| compound | symmetry | system | theory | remark | result |
|---|---|---|---|---|---|
| In3AsSb2 | P-3m1 | (10-10) surface, 3.5 Å film | DFT (PBEsol) | - | mean distance to the nearest neighbour 2.731 Å; distance between the film's outermost nuclei 3.177 Å; shortest distance between two atoms 2.664 Å |
| In3Al2BN6 | P31m | - | PET-OMAD-S (machine-learned potential) | doubtful: the cell and its end members may not have kept one structure | energy of mixing from InAlN2 and InBN2 in the P3m1 structure -10.84 meV/atom |
| rock-salt TbSe | Fm-3m | - | MACE-MPA-0 (machine-learned potential) | - | formation energy -1.8 eV/atom |
| thortveitite (Sc2Si2O7) | - | antimony-for-silicon substitution, 1 in 6 | DFT (PBE) | - | net spin moment of the cell 1 μB; largest spin moment on one atom 0.172 μB |
| Na6MnTe4 | P6_3mc | antimony-for-tellurium substitution (7-fold site), 6.25% Sb | WC | - | net spin moment of the cell 19 μB; largest spin moment on one atom 4.453 μB |
| Ba2CoO4 | Pnma | neutral oxygen monovacancy (3-fold site), 28-atom cell | HSE06 hybrid DFT | not the ground state | calculated gap between filled and empty levels 1.191 eV; net spin moment of the cell 18 μB; largest spin moment on one atom 3.033 μB |
| KCu4S3 | P4/mmm | selenium-for-sulfur substitution (4-fold site), 1 in 12 | r2SCAN meta-GGA | - | lattice constant a 3.864 Å; lattice constant c 9.350 Å; mean distance from the doped site to its 4 nearest neighbours 2.422 Å; change in volume per atom 1.012 % |
| Li9Al4 | P-1 | (100) surface, 4.3 Å film | DFT (PBE) | - | density of states within about 0.2 eV of the Fermi level 0.437 states/eV per atom |
| GaBAl6N8 | F-43m | - | PET-OMat-S (machine-learned potential) | - | shear modulus (Hill average) 130.8 GPa; Young's modulus (Hill average) 321.7 GPa; highest zone-centre vibration of the computed cell 762.6 cm⁻¹; energy of mixing from GaAl3N4 and BAl3N4 in the P-43m structure 39.93 meV/atom |
| bcc Li | - | - | r2SCAN meta-GGA | - | density of states within about 0.4 eV of the Fermi level 0.445 states/eV per atom |
| Mg2Zn2SeTe3 | Pmm2 | - | DFT (PBE) | - | volume 30 Å³/atom |
| PbSnSe2 | P4/nmm | - | DFT (PBE) | - | lattice constant a 4.334 Å; lattice constant c 12.33 Å |